Within r2SCAN+rVV10, RaCa2Bi2 (space group P-3m1, trigonal) is found to have a formation energy of -1.1 eV per atom. Within r2SCAN+rVV10, stephanite (Ag5SbS4) is found to have a formation energy of -0.2 eV per atom. Within GGA-PBEsol, LiCrPb6S2 (space group P3m1) is found to have a formation energy of -0.4 eV per atom. Within r2SCAN+U, NaYFe2O6 (space group Pmn21, orthorhombic) is found to have a formation energy of -2.1 eV per atom. Nd2O3 (space group Cmc21, orthorhombic) was studied in r²SCAN, where its formation energy equals -3.6 eV per atom. In the lab, Nd2O3 (A-type hexagonal, P-3m1) shows a formation enthalpy of -1810 kJ/mol (298 K). Within r²SCAN, Cu2BeBr4 (space group I-42m, tetragonal) is found to have a formation energy of -0.7 eV per atom. CsLiIn2Br6 (space group F-43m, cubic) was studied in r²SCAN, where its formation energy equals -1.3 eV per atom. CsCu3O2 (space group P-3m1, trigonal) was studied in HSE06, where its formation energy equals -0.8 eV per atom.